At the HSE level, Cd6S3Se2Te (space group P3m1, no. 156) shows a theoretical lowest direct band-gap energy E_dir of 0.706 eV.